Computed values

With HSE06, we obtain for Ag on Zn's site next to a vacancy of Zn in wurtzite ZnO (space group P63mc) (charge +1, spin 1, about C1 symmetry, nucleus: O with 3 Zn at 2.01 Å, with the most spin) (remark: the ground state is unsure) a net p spin on the atom (in its PAW sphere) of 0.689 electrons. Calculations on interstitial O near the interface of HfO2 on Ge(001) (1.1 Å into the Ge from interface 1, the upper (001) face of Ge against HfO2, bonded to 2 Ge at charge +2, bonded to 1 Ge + 1 Hf at charge -2) with HSE06 (remark: one site in one model; a metastable level; includes a wider rearrangement of the stack; its rebonding leaves an atom further out short of a bond; not converged with the cell's size; its depth differs with its charge; this method missed its lab check) yield a transition level above valence band of Ge (-1/-2) of 0.44 eV, a transition level below conduction band of Ge (-1/-2) of 0.23 eV, a transition level above valence band of amorphous HfO2 (-1/-2) of 2.31 eV and a transition level below conduction band of amorphous HfO2 (-1/-2) of 3.24 eV. Calculations on Si$_2$H$_6$* → 2 SiH$_3$* on Si-precovered Mo(321) (5.4 Si/nm²) (simulation cell of 1.11 nm² in the surface plane) with harmonic transition-state theory on optB88-vdW//rev-vdW-DF2 (remark: the same calculation in rev-vdW-DF2 missed its lab check on clean surfaces' barriers; an adsorbed state may be short-lived; the barrier may be far too high, as the top wasn't joined to the reactant; no saddle, as the path falls straight to the products; further bonds break past the saddle) yield a log10 of the backward rate constant in s⁻¹ (300 °C, per site at unit coverages) of -2.7. With r2SCAN+rVV10//rev-vdW-DF2, we obtain for SiHCl$_3$* → SiHCl$_2$* + Cl* on NiSi$_2$(111), Si-terminated, 7.8 CO nm⁻² precoverage (simulation cell of 1.15 nm² in the surface plane) (remark: the same calculation in rev-vdW-DF2 missed its lab check on clean surfaces' barriers; the surface itself rearranges; the layer rearranges into a lower form than its reference; the layer has a lower arrangement that the search missed; counts from the reactant's rearranged layer; the top may be too high, as its layer is in a higher form than the reactant's; the layer is metastable; the barrier may be too low, as DFT didn't follow the whole path) an activation barrier from the adsorbed reactant of 2.07 eV. Calculations on the aqueous cleavage of the Ge-O bond of Ge(OH)3-OSiH3 (a cluster model of SiGe's oxide) by H3PO4 (no further explicit waters, etchant at 1 mol/L, associative path) with r2SCAN-D4/SMD//B3LYP-D4 (remark: this method missed its lab check) yield a Gibbs energy of the reactant complex relative to the separated reactants (25 °C) of 10.3 kJ/mol, a Gibbs energy of the first transition state relative to the separated reactants (Ge-O forms and H transfer, 25 °C) of 33.7 kJ/mol, a Gibbs energy of the intermediate relative to the separated reactants (adduct, 25 °C) of 29.3 kJ/mol, a Gibbs energy of the second transition state relative to the separated reactants (Ge-O breaks, 25 °C) of 35.8 kJ/mol and a Gibbs energy of the product complex relative to the separated reactants (25 °C) of 14.6 kJ/mol. With r2SCAN on HSE06 geometries, we obtain for the Al-Be pair ($\mathrm{Al_{Ga}}$–$\mathrm{Be_{Ga}}$) in monoclinic gallia (charge +1, spin 1, on the Ga site with 4 O at a mean 1.84 Å and the Ga site with 6 O at a mean 2.00 Å, about C1 symmetry, nucleus: Ga with 4 O at 1.81 to 1.93 Å, 3.37 Å from the atom with the most spin) (remark: the sign means little, as η is near 1) a quadrupole coupling eQVzz/h of ⁶⁹Ga of 28.3 MHz. Calculations on a surface Cl atom (bonded to Ga of the adsorbate; 0.7 Å below the adsorbate-free surface's top heavy atom) beside reacted GaMe3 (split into C2H6ClGa (with Cl from the slab, on Cl) and CH3 (on Ge)) on Si$_{0.5}$Ge$_{0.5}$(100)(2×1) surface with one chlorine atom bonded to each end of every dimer (adsorbed at a surface density of 0.82 × 10¹⁴ per cm²) with HSE06 ΔSCF on r2SCAN+rVV10 geometries (remark: its lab check passed, but had no case like this; one random arrangement of the alloy; other products may be lower) yield a core-level Cl 2p3/2 binding energy (from the vacuum level of the adsorbate-free surface, calibrated to one measured line) of 203.82 eV. Calculations on the etch step NF3(g) → F (on 1 Ni) + NF2 (on 1 Ni) (NF3 breaking its N-F bond) on bare NiO(100) (1.38 nm² cell) with r2SCAN+rVV10 (remark: not checked against measurements; a spin crossing wasn't calculated; no Hubbard U) yield an activation barrier (from the adsorbed state) of 0.31 eV, a transition-state energy (relative to the separated reactants) of -0.23 eV, a reverse barrier of 1.05 eV and an overall barrier (largest rise from any state to a later one) of 0.31 eV. Calculations on a C atom (in C2H5S; bonded to 3 H and C) of reacted EtSH (split into C2H5S (on Si) and H (on Si)) on bare Si(111), with adatoms and rest atoms (2×2) (adsorbed at a surface density of 0.65 × 10¹⁴ per cm²) with r2SCAN on r2SCAN+rVV10 geometries (remark: the real surface's full reconstruction is left out; other products may be lower) yield a Bader charge of C (ground state) of -0.04 e, a Bader charge of C (with the core hole, counting its charge) of -1.11 e and an adsorbate's gain of Bader electrons with the core hole (which overstates the charge transfer) of 0.16. Calculations on densified glassy SiO$_2$ with a single Co interstitial (charge 0 e, most stable site in each amorphous cell, cell-averaged) with r2SCAN (remark: this method missed its lab check; the glass is a bond-switching model) yield a distance from Co to its nearest atom of 1.83 Å. Calculations on the reaction of the OH⁻ anion with TaO(OH)$_2$–OTaO(OH)$_2$ (model compound for Ta$_2$O$_5$) that cleaves the Ta–O linkage in water (hydrolytic pathway, 1 M etchant, 6 added explicit waters) with r2SCAN-D4/SMD//B3LYP-D4 (remark: this method missed its lab check; the metal has fewer neighbors than in many solids, so may react far more easily than its film; the metal may hold too few waters; ωB97M-V's barriers on metals are below measured ones; forms with a further bridge, which can be much lower, were left out) yield a Gibbs energy barrier at 25 °C (largest rise from the reactants or any minimum reached first) of 59.0 kJ/mol and a log10 of the Eyring rate per bond in s⁻¹ (25 °C, 1 mol/L of etchant) of 2.5. With HSE06 on r2SCAN geometries, we obtain for an O atom (bonded to 3 In; 3.48 Å from the defect) at an O vacancy holding one H (charge -1; as H on metal; the missing O was bonded to 2 In and 1 Ga; nearest metals Ga at 1.9 Å, In at 2.2 Å, In at 2.3 Å, In at 3.0 Å and In at 3.6 Å) in amorphous oxide of In and Ga in the atomic ratio 2:1 (remark: such values missed their lab check; a learned potential made the glass; it may ionize in a larger cell; metals trap two of the electrons, and in HSE06 such forms are almost never as stable as charge +1; includes a lasting rearrangement of the glass) a quadrupole coupling C_Q of ¹⁷O of 4.26 MHz. Calculations on the Al-vacancy pair ($\mathrm{Al_{La}}$–$\mathrm{Vac_{O}}$) in A-type lanthanum(III) oxide (charge +1, spin 1/2, on the O site with 6 La at a mean 2.73 Å, about Cs symmetry, nucleus: La with 6 O at 2.34 to 2.77 Å, 3.89 Å from the atom with the most spin, mean of 2 alike) with HSE06 yield a net spin on the atom (in its Voronoi cell) of 0.151 electrons, a net s spin on the atom (in its PAW sphere) of 0.004 electrons, a net p spin on the atom (in its PAW sphere) of 0.010 electrons, a net d spin on the atom (in its PAW sphere) of 0.023 electrons and a net f spin on the atom (in its PAW sphere) of 0.006 electrons. With r2SCAN molecular dynamics, we obtain for a recoiling Si atom in trisilicon tetranitride (Si$_3$N$_4$) (structure: β-Si$_3$N$_4$, coordination: 4 N, cell: 182 atoms, temperature: 0 K, knock-on direction: approx. 3° off [0001], angle from direction to a bonded neighbor: 31°, impact parameter: 0.1 Å to Si 2.9 Å ahead, recoil energy: 106 eV, one trajectory) a potential energy over the perfect crystal's (at 3.35 fs) of 19.23 eV, a potential energy over the perfect crystal's (at 5.15 fs) of 23.66 eV, a potential energy over the perfect crystal's (at 7.16 fs) of 37.87 eV, a potential energy over the perfect crystal's (at 10.86 fs) of 40.48 eV, a potential energy over the perfect crystal's (at 16.69 fs) of 33.92 eV and a potential energy over the perfect crystal's (at 24.59 fs) of 48.86 eV. With r2SCAN, we obtain for arsenic-substituted GaN in the layered hexagonal structure held planar, with 4.17% of anion sites occupied by As (fully relaxed Ga$_{48}$N$_{46}$As$_2$ supercell) (remark: not checked against measurements) a lattice constant a of 3.322 Å and a lattice constant c of 4.910 Å. With LAK with a full core hole on r2SCAN geometries, we obtain for an O atom (of a hydroxyl; neighbours Ga at 1.91 Å (which has 4 O), Ga at 1.94 Å (5 O); H at 0.997 Å; 1.0 Å from the defect) at interstitial H (charge +1; as a hydroxyl; nearest metals Ga at 2.4 Å, Ga at 2.5 Å, Ga at 2.5 Å, Zn at 2.6 Å and In at 3.1 Å) in amorphous indium gallium zinc oxide with an atomic ratio of In:Ga:Zn = 1:3:2 (remark: such values missed their lab check; a learned potential made the glass) a shift of the onset of the O K-edge absorption (relative to the same atom without the defect) of 1.84 eV and a shift of the centroid of the O K-edge absorption (relative to the same atom without the defect) of 1.04 eV. Calculations on a freestanding (010)-oriented HfO$_2$ thin film 6 cation layers thick, cut from the ferroelectric orthorhombic Pca2_1 phase (polar axis along c, 2 HF adsorbed on each surface per 26 Å² cell) with one-shot HSE06 on r2SCAN+rVV10 orbitals and geometries (remark: not checked against measurements; the bare film is only metastable) yield an energy change from the bare film (per HF taken up, negative if favorable) of -2.280 eV. Calculations on Pd on Al's site in InAl7N8 (space group Cm) (an ordered alloy, on the 2a site with 4 N neighbours at a mean 1.91 Å) with DD-RSH-CAM yield a zero phonon line (electron capture at charge 0) of 2.66 eV, a relaxation energy (electron capture at charge 0) of 0.56 eV, a mean phonon energy (electron capture at charge 0) of 82 meV, a lower bound on the Huang Rhys factor (electron capture at charge 0) of 6.8, a classical barrier to nonradiative capture (electron capture at charge 0) of 1.99 eV and an emission peak if radiative (electron capture at charge 0) of 2.11 eV. With DD-r2SCAN, we obtain for interstitial B in C (space group Fd-3m) (net spin 0 μB at charge +1 and 1 μB at charge 0, in a metastable form at charge +1) a transition level above valence band (+1/0) of 1.18 eV and a transition level below conduction band (+1/0) of 4.41 eV. With RPBE on r2SCAN+rVV10 geometries, we obtain for a shorted capacitor of tetragonal (P4mm) PbTiO3 (001) between Ir(001) electrodes (16 cation planes thick, ending in TiO2 below and PbO above, fcc Ir strained to fit the film, abrupt single-domain model) (remark: not checked against measurements; carriers spilled into the film in r2SCAN+rVV10, so barriers and fields reflect a pinned band edge, not the interface; such voltages were far off in lab checks, mostly with the wrong sign) a built-in voltage (top electron barrier minus bottom, at zero displacement field) of 0.73 V. With HSE06 ΔSCF on r2SCAN geometries, we obtain for an O atom (neighbours Zn at 1.90 Å (which has 5 O), Zn at 1.94 Å (4 O), Zn at 1.95 Å (4 O)) in amorphous oxide of Ga and Zn in the atomic ratio 1:1 (pristine, quenched model 5) (remark: not checked against measurements; a learned potential made the glass) a core-level O 1s binding-energy shift (relative to its element's mean in the defect-free film) of -0.87 eV. With r2SCAN, we obtain for an In atom (bonded to 5 O; to 6 O without the defect; 2.53 Å from the defect) at an O vacancy (charge +2; the missing O was bonded to 3 In and 1 Ga; nearest metals In at 2.4 Å, In at 2.5 Å, Ga at 2.7 Å, In at 2.7 Å and Ga at 3.2 Å) in amorphous oxide of In and Ga in the atomic ratio 1:1 (remark: such values missed their lab check, which had only other elements; a learned potential made the glass; the structure isn't a minimum in HSE06) a quadrupole coupling C_Q of ¹¹⁵In of 279 MHz and a field-gradient asymmetry η of 0.12. Calculations on the gas-phase protolysis Nb((CH3)3CN)(N(CH3)2)3 + N2H4 → Nb((CH3)3CN)(N(CH3)2)2(NH2NH) + HN(CH3)2 with transition-state theory with Eckart tunneling on PBE0-D3(BJ)//ωB97X-D3(BJ) (remark: the same calculation in ωB97M-V missed its lab check on rates) yield a log10 of the rate constant in cm³ molecule⁻¹ s⁻¹ (100 °C, high-pressure limit) of -16.8, a log10 of the rate constant in cm³ molecule⁻¹ s⁻¹ (200 °C, high-pressure limit) of -16.5, a log10 of the rate constant in cm³ molecule⁻¹ s⁻¹ (300 °C, high-pressure limit) of -16.3 and a log10 of the rate constant in cm³ molecule⁻¹ s⁻¹ (400 °C, high-pressure limit) of -16.1. With CCSD(T)//ωB97X-D3(BJ), we obtain for the gas-phase ligand exchange AlH(CH3)2 + SnCl4 → AlH(CH3)Cl + Sn(CH3)Cl3 (remark: not checked against measurements) a reaction enthalpy at 298 K of -104.5 kJ/mol.